Calculated properties

Calculations on orthorhombic zirconium nickel germanide Zr<sub>2</sub>Ni<sub>3</sub>Ge<sub>4</sub> (Cmce, orthorhombic) with r2SCAN meta-GGA yield a magnetic moment of 0.00 μB/atom.
With r2SCAN meta-GGA, we obtain for orthorhombic hafnium selenide Hf<sub>3</sub>Se (Cmcm, orthorhombic) a magnetic moment of 0.00 μB/atom.
With revTPSS, we obtain for tetragonal Co-Pd compound Co<sub>4</sub>Pd<sub>3</sub> (I4/mmm, tetragonal) a magnetic moment of 1.15 μB/atom.
With r2SCANh, we obtain for La12NbSb3O28 (C2/m) a magnetic moment of 0.00 μB/atom.
Calculations on laffittite (AgAsHgS<sub>3</sub>) with HSE06 hybrid DFT yield a magnetic moment of 0.00 μB/atom.
Calculations on La3SiCl3 (I4132) with r2SCAN+rVV10 yield a magnetic moment of 0.00 μB/atom.
Calculations on hexagonal scandium niobium nitride ScNbN<sub>2</sub> (P6<sub>3</sub>/mmc, hexagonal) with HSE06 hybrid DFT yield a magnetic moment of 0.00 μB/atom.
Calculations on cubic ordered ZnTe<sub>0.25</sub>S<sub>0.75</sub> (P-43m, cubic) with r2SCAN+rVV10 yield a magnetic moment of 0.00 μB/atom.
Calculations on orthorhombic Nd-Ni-Al compound NdNiAl<sub>2</sub> (Cmcm, orthorhombic) with r2SCAN meta-GGA (remark: 4f moments left out) yield a magnetic moment of 0.00 μB/atom.
Calculations on HgZnSi2As4 (I-4) with r2SCAN meta-GGA yield a magnetic moment of 0.00 μB/atom.
With r2SCAN meta-GGA, we obtain for tetragonal silver mercury indium telluride Ag<sub>3</sub>Hg<sub>2</sub>In<sub>3</sub>Te<sub>8</sub> (P-4, tetragonal) a magnetic moment of 0.00 μB/atom.
Calculations on Zn2P2S6 (R-3) with r2SCAN+rVV10 yield a magnetic moment of 0.00 μB/atom.
With r2SCAN+rVV10, we obtain for rhombohedral Nb<sub>3</sub>O<sub>24</sub>P<sub>6</sub>Sc (R3, rhombohedral) a magnetic moment of 0.00 μB/atom.
Calculations on monoclinic lanthanum gallium selenide LaGaSe<sub>2</sub> (Pm, monoclinic) with r2SCAN+rVV10 yield a magnetic moment of 0.00 μB/atom.
Calculations on tetragonal Pd-Au-Ga compound Pd<sub>2</sub>AuGa (P4/mmm, tetragonal) with r2SCAN+rVV10 yield a magnetic moment of 0.00 μB/atom.
With r2SCAN meta-GGA, we obtain for monoclinic yttrium sulfide YS<sub>2</sub> (P2<sub>1</sub>/c, monoclinic) a magnetic moment of 0.00 μB/atom.